Si(100)-(2×1), with one OH and one H on each dimer, and every OH on the same side of the row, reaction O-H* + Hf(MeCp)2Me(OMe) → O-Hf(MeCp)2Me* + MeOH (Hf(MeCp)2Me(OMe) = methoxo(methyl)bis(methylcyclopentadienyl)hafnium), 1.18 nm² cell; r2SCAN+rVV10; length of the new Hf-O bond in the product 2.00 Å
a-HfO2 slab with 6.7 surface OH per nm², reaction Hf(OiPr)4 → Hf(OiPr)3* + OiPr* (Hf(OiPr)4 = tetraisopropoxohafnium), slab cell with a surface area of 2.39 nm²; r2SCAN+rVV10 (remark: one patch of a glass that a learned potential made; other bonds change too); length of the new Hf-O bond in the product (shorter of two) 2.03 Å; length of the new Hf-O bond in the product (longer of two) 2.05 Å